Computed values

rev-vdW-DF2 run on Al(CH3)3F on the Al-terminated (100) surface of RuAl finished: minimum Al-Al bond length between adsorbate and surface = 2.63 angstrom, nearest surface Ru distance from adsorbate Al = 2.67 angstrom, nearest surface Al distance from adsorbate C = 2.16 angstrom, nearest surface Al distance from adsorbate F = 1.82 angstrom, longest intra-adsorbate Al-C bond length = 2.32 angstrom, d(Al–F) in the adsorbate = 1.97 angstrom
rev-vdW-DF2 run on AlH2(MeCp) adsorbed on Al/Sc-terminated Al3Sc(111) (remark: some starts fell apart, so it may be short-lived) finished: minimum Al-Al bond length between adsorbate and surface = 2.76 angstrom, nearest surface Sc distance from adsorbate Al = 2.86 angstrom, nearest surface Al distance from adsorbate H = 1.74 angstrom, nearest surface Sc distance from adsorbate H = 1.99 angstrom, longest intra-adsorbate Al-C bond length = 2.33 angstrom, length of the longest C-C bond within the adsorbed species = 1.50 angstrom